{"compound": "Cu(acac)2* ⟶ Cu(acac)* + acac* over Al-terminated θ-CuAl₂(001) at a precoverage of 5.5 C₂H₅ nm⁻²", "system": "1.83 nm² cell, acac: acetylacetonate", "method": "r2SCAN+rVV10//rev-vdW-DF2", "remark": "the same calculation in rev-vdW-DF2 missed its lab check on clean surfaces' barriers; the surface itself rearranges; the layer rearranges into a higher form than its reference, and a lower one may exist; an adsorbed state may be short-lived; it may split as it lands", "E_a from the adsorbed reactant [eV]": 0.51}
{"compound": "the reaction Rh(CH2CHCH2)(CO)2* → Rh(CH2CHCH2)(CO)* + CO* on Al/Rh-terminated RhAl(110) precovered with 7.9 H per nm²", "system": "1.01 nm² cell", "method": "harmonic transition-state theory on optB88-vdW//rev-vdW-DF2", "remark": "the same calculation in rev-vdW-DF2 missed its lab check on clean surfaces' barriers; may be too fast, as any rise to the separated fragments isn't counted", "log10 of the forward rate constant in s⁻¹ at 200 °C": 8.6, "log10 of the forward rate constant in s⁻¹ at 300 °C": 9.3, "log10 of the forward rate constant in s⁻¹ at 400 °C": 9.9, "base-10 logarithm of the reaction probability per incident gas molecule at 300 °C, if not blocked by the layer": 0.0}
{"compound": "Cu-doped Σ9 (114)[11̄0] symmetric tilt grain boundary in fcc Rh", "system": "solute concentration per unit boundary area: 0.82 nm⁻²", "method": "r2SCAN", "remark": "this method missed its lab check", "segregation energy at the most stable site, relative to the most stable site in bulk Rh (negative = bound) [eV]": -0.25}
{"compound": "monoclinic HfO₂", "system": "S replacing O paired with Sr replacing Hf, lowest formation energy configuration for each q", "method": "r2SCAN", "remark": "not checked against measurements", "relaxation volume of the defect with charge +2, electron chemical potential at the VBM [Å³]": 18.0, "relaxation volume in charge state +2 with the Fermi level at the conduction band minimum [Å³]": 19.8, "slope of defect formation energy vs. (001) biaxial tensile strain, charge state +2, Fermi level at VBM [meV/%]": -380, "first derivative of the defect formation energy with respect to tensile strain, [100] uniaxial stress, q = +2, Fermi level pinned at the top of the valence band [meV/%]": -127}
{"compound": "bare tetragonal SrTiO3(001), TiO2-ended", "system": "ordered monolayer of the sulfonic acid C4H10O3S (R-SO3H → RSO3* + H*, R = butyl, H* on a surface anion), 4.95 × 10¹⁴ molecules/cm², 3 per cell", "method": "r2SCAN+rVV10 on rev-vdW-DF2 geometries", "remark": "not checked against measurements", "ΔE_rxn per molecule (vs uncoated surface + gas, negative if favourable) [eV]": -2.56}
{"compound": "h-BN", "space_group": "P6₃/mmc, #194", "system": "C replacing N paired with O replacing N, at the measured lattice, charge +1, spin 1/2, about Cs symmetry, nucleus: N with 3 B at 1.42 to 1.46 Å, 2.52 Å from the atom with the most spin", "method": "DD-PBE0 on HSE06 geometries", "isotropic hyperfine parameter A_iso of ¹⁴N [MHz]": 0.89, "¹⁴N anisotropic hyperfine constant b (A∥ = a + 2b) [MHz]": 1.47, "C_Q(¹⁴N) [MHz]": -0.54, "N↑ − N↓ in the atom's Voronoi cell [electrons]": 0.027}
{"compound": "rock-salt PbSe", "space_group": "Fm3̄m, #225", "system": "Y replacing Pb", "method": "DD-RSH-CAM", "remark": "a further charge may be stable; this method missed its lab check", "highest stable charge state [e]": 1, "lowest thermodynamically stable charge state [e]": 0.00}
{"compound": "amorphous In-Zn oxide (In:Zn = 1:2)", "system": "Zn atom (bonded to 4 O; 3.00 Å from the defect) at interstitial H (charge +1; as a hydroxyl; nearest metals Zn at 2.4 Å, Zn at 2.5 Å, Zn at 2.6 Å, In at 2.7 Å and Zn at 3.0 Å)", "method": "r2SCAN", "remark": "such values missed their lab check; a learned potential made the glass", "⁶⁷Zn quadrupole coupling C_Q (eQV_zz/h) [MHz]": 24.6, "η_Q": 0.84}
{"compound": "3C-GaP", "system": "P-site vacancy paired with the H interstitial, charge state -1, Cs symmetry", "method": "r2SCAN", "d(H–Ga) at the defect (64-atom host supercell, 1 k-point) [Å]": 1.599, "net integrated spin magnetization [μB]": 1}
{"compound": "Mo₃Si", "space_group": "Pm3̄n, #223", "system": "vacancy-mediated migration of Sb, substituting for Mo, as a complex with a vacant Mo site", "method": "r2SCAN", "Bader charge on Sb in the most stable configuration [e]": -0.05, "magnetic moment of the antimony atom in the minimum-energy configuration [μB]": 0, "relaxation volume in the lowest-energy state [Å³]": -0.1, "d_min(Sb-Mo) in the lowest-energy configuration [Å]": 2.72, "d_min(Sb-Si) in the lowest-energy configuration [Å]": 2.74}
{"compound": "polar orthorhombic (Pca21) Hf0.5Zr0.5O2 with Al on 6.25% of the cation sites, Ti on 3.12% of the cation sites and compensating vacancies on 1.56% of the O sites", "system": "stress-free, one quasi-random Zr15Hf14Al2TiO63 cell, lowest unconstrained path found for polarization reversal in 32 formula units", "method": "r2SCAN", "remark": "not checked against measurements", "barrier height for polarization switching [meV per formula unit]": 21.9}
{"compound": "a 6-atom Mg cluster on α-cristobalite SiO2(101) with 2.4 OSiMe3 and 2.4 OH per nm²", "system": "lowest form found, unreacted with the surface", "method": "r2SCAN+rVV10", "remark": "this method missed its lab check; may include a change of the surface itself; an atom lies within the surface; includes a change of depth between the clusters; rests on an intact structure that is metastable against reacting with the surface", "splitting energy into 4-atom + 2-atom adsorbed clusters [eV]": 1.16}
{"compound": "amorphous In-Ga oxide (In:Ga = 3:1)", "system": "18 Ga atoms, defect-free, quenched sample 7", "method": "LAK on r2SCAN geometries", "remark": "such values missed their lab check; a learned potential made the glass", "⁷¹Ga C_Q magnitude averaged over all sites [MHz]": 16.4, "magnitude of the ⁷¹Ga quadrupole coupling constant C_Q averaged over the 10 atoms with 4 O nearest neighbors [MHz]": 14.4, "magnitude of the ⁷¹Ga quadrupole coupling constant C_Q averaged over the 6 atoms with 5 O nearest neighbors [MHz]": 20.6}
{"compound": "monoclinic ZrO2", "space_group": "P21/c", "system": "interstitial C, net spin 1 μB at charge -3 and 0 μB at charge -4, in a metastable form at charge -4", "method": "HISS", "remark": "one charge is never the lowest (negative U); the same atoms are lower as another defect; the host also self-traps holes; such values missed their lab check", "full width at half maximum of the emission band at 0 K for hole capture at charge -4 [eV]": 0.46}
{"compound": "P on the Si site of a Si dangling bond with back bonds to two C and one N, near the interface of nitrided SiO₂ on (112̄0) 4H-SiC", "system": "interface 2, 0.7 Å inside the 4H-SiC", "method": "HSE06", "remark": "one site in one model; not checked against measurements", "passivation reaction energy (negative if exothermic) exchanging atoms with black P and Si (Fermi level at mid-gap of 4H-SiC) [eV]": 0.04}
{"compound": "amorphous 1:3:6 indium-gallium-zinc oxide", "system": "O atom (neighbours Ga at 1.86 Å (which has 4 O), Ga at 1.89 Å (4 O), In at 2.17 Å (7 O); 3.36 Å from the defect) at an O vacancy (charge +2; the missing O was bonded to 1 Ga and 2 Zn; nearest metals Zn at 2.3 Å, Zn at 2.4 Å, Zn at 2.9 Å, Ga at 3.0 Å and Ga at 3.1 Å)", "method": "LAK ΔSCF on r2SCAN geometries", "remark": "not checked against measurements; a learned potential made the glass; includes a lasting rearrangement of the glass; without the cell's charged background, about 0.2 eV higher per unit of positive charge", "ΔE_B(O 1s) with respect to the pristine-film O average [eV]": 0.62}